Calculated properties

HF-mediated cleavage, with H₃PO₄, of the Si–N bond in the SiO_xN_y cluster Si(OSiH₃)(NH₂)₂–NHSiH₃ in aqueous solution, microsolvated by 3 additional H2O, c(preassociated etchant) = 1 mol/L, competing associative path, not the lowest path found
functional: PBE0-D3(BJ)/SMD//B3LYP-D4
remark: this method missed its lab check; ωB97M-V's Si-N barriers are far below those from measured etch rates
ΔG‡ at 25 °C (maximum rise in G from the reactants or any prior minimum): 47.4 kJ mol⁻¹

In-As bond breaking by HF(aq) in InAs modeled as an In(OH)₂(H₂O)-AsH₂ cluster, with 2 more explicit water molecules and 1 mol dm⁻³ etchant, entering group attaches to the metal first, not the most favourable route found
functional: LC-ωPBE-D3(BJ)/SMD//B3LYP-D4
remark: this method missed its lab check; rough, as a constrained structure stands in for a saddle; the metal has fewer neighbors than in many solids, so may react far more easily than its film; the metal may hold too few waters; ωB97M-V's barriers on metals are below measured ones
ΔG‡ at 25 °C (maximum rise in G from the reactants or any prior minimum): 87.8 kJ mol⁻¹

oxidation of the Si–H bond in the silicon cluster model SiH(SiH₃)(OH)–H by HO₂⁻ in aqueous solution, 3 additional explicit water molecules, 1 M etchant, stepwise oxidation
functional: PBE0-D3(BJ)/SMD//B3LYP-D4
remark: this method missed its lab check
ΔG‡ at 25 °C (maximum rise in G from the reactants or any prior minimum): 51.7 kJ mol⁻¹
log₁₀(k_TST/s⁻¹) per bond (25 °C, [etchant] = 1 M): 3.7

Si-N scission by HF with H₃PO₄ (aqueous, SiCN modeled as the cluster Si(CH₃)(OH)₂-NHSiH₃), associative reaction path, 1 M etchant as a preformed complex, 3 added explicit waters
functional: r2SCAN-D4/SMD//B3LYP-D4
remark: this method missed its lab check; ωB97M-V's Si-N barriers are far below those from measured etch rates
ΔG‡ at 25 °C (maximum rise in G from the reactants or any prior minimum): 27.2 kJ mol⁻¹
log10 of the pseudo-first-order Eyring rate constant per bond in s⁻¹ at 25 °C and 1 mol/L preassociated etchant: 8.0

HF₂⁻ attack on Si(SiH₃)₃-H (a cluster representing silicon) with Si–H cleavage in water, extra explicit waters: 6, etchant: 1 M, mechanism: associative
functional: ωB97M-V/C-PCM//B3LYP-D4
remark: this method missed its lab check
ΔG‡ at 25 °C (maximum rise in G from the reactants or any prior minimum): 116.3 kJ mol⁻¹
log₁₀(k_TST/s⁻¹) per bond (25 °C, [etchant] = 1 M): -7.6

the aqueous oxidation of the Si-Si bond of Si(OH)3-SiH2BH3⁻ (a cluster model of boron-doped silicon) by H2O2, 3 further explicit waters, etchant at 1 mol/L, one-step oxidation
functional: ωB97M-V/C-PCM//B3LYP-D4
remark: this method missed its lab check; another saddle is lower in this method
ΔG‡ at 25 °C (maximum rise in G from the reactants or any prior minimum): 130.2 kJ mol⁻¹
log₁₀(k_TST/s⁻¹) per bond (25 °C, [etchant] = 1 M): -10.0

breaking of the Sc-N bond in a cluster model of ScN, ScCl₂(H₂O)-NHSc(OH)₂(H₂O), on reaction with OH⁻ in the aqueous phase, hydrolysis reaction, 3 additional explicit waters, etchant concentration 1 mol/L
functional: LC-ωPBE-D3(BJ)/SMD//B3LYP-D4
remark: this method missed its lab check; the metal has fewer neighbors than in many solids, so may react far more easily than its film; the metal may hold too few waters; ωB97M-V's barriers on metals are below measured ones; forms with a further bridge, which can be much lower, were left out
ΔG‡ at 25 °C (maximum rise in G from the reactants or any prior minimum): 54.3 kJ mol⁻¹
log₁₀(k_TST/s⁻¹) per bond (25 °C, [etchant] = 1 M): 3.3

reaction in which H₂SO₅ in water oxidizes the germanium–silicon bond of the SiGe model cluster GeH(SiH₃)₂-SiH₃, one-step oxidation mechanism, with 3 additional explicit waters, etchant as a preformed complex at 1 M
functional: PBE0-D3(BJ)/SMD//B3LYP-D4
remark: this method missed its lab check; ωB97M-V's barriers for Ge and SiGe are far above those from measured etch rates
ΔG‡ at 25 °C (maximum rise in G from the reactants or any prior minimum): 106.8 kJ mol⁻¹
log10 of the pseudo-first-order Eyring rate constant per bond in s⁻¹ at 25 °C and 1 mol/L preassociated etchant: -5.9

the aqueous cleavage of the Si-Br bond of Si(SiH3)3-Br (a cluster model of silicon after a halogen's etch) by HO2⁻ (keeping its O-O bond), 3 further explicit waters, etchant at 1 mol/L, an alternative to the lowest path found, associative path
functional: PBE0-D3(BJ)/SMD//B3LYP-D4
remark: this method missed its lab check; rough, as a constrained structure stands in for a saddle
ΔG‡ at 25 °C (maximum rise in G from the reactants or any prior minimum): 27.7 kJ mol⁻¹

splitting of WO₂(OH)-OWO₂OH (model cluster for WO₃) at its W–O bond by the HF₂⁻ anion together with the NH₄⁺ cation in aqueous medium, pathway via initial coordination of the entering group to the metal, an alternative to the lowest one located, 3 additional explicit waters, preassembled etchant at 1 mol/L
functional: ωB97M-V/SMD//B3LYP-D4
remark: this method missed its lab check; the metal has fewer neighbors than in many solids, so may react far more easily than its film; the metal may hold too few waters; ωB97M-V's barriers on metals are below measured ones; forms with a further bridge, which can be much lower, were left out
ΔG‡ at 25 °C (maximum rise in G from the reactants or any prior minimum): 56.5 kJ mol⁻¹

the aqueous oxidation of the Ge-Si bond of GeH(SiH3)(OH)-SiH3 (a cluster model of SiGe) by peracetic acid with HF, 3 further explicit waters, etchant at 1 mol/L, its parts already together, multistep oxidation
functional: ωB97M-V/SMD//B3LYP-D4
remark: this method missed its lab check; ωB97M-V's barriers for Ge and SiGe are far above those from measured etch rates
ΔG‡ at 25 °C (maximum rise in G from the reactants or any prior minimum): 81.1 kJ mol⁻¹
log10 of the pseudo-first-order Eyring rate constant per bond in s⁻¹ at 25 °C and 1 mol/L preassociated etchant: -1.4

aqueous H₃PO₄ scission of the Si-O bond of Si(OH)₂-O within the cyclic cluster Si(OH)₂O(SiH₂O)₃, a SiO₂ model, 3 extra explicit H2O, [etchant] = 1 M, associative alternative to the lowest pathway found
functional: ωB97M-V/C-PCM//B3LYP-D4
remark: this method missed its lab check
ΔG‡ at 25 °C (maximum rise in G from the reactants or any prior minimum): 79.7 kJ mol⁻¹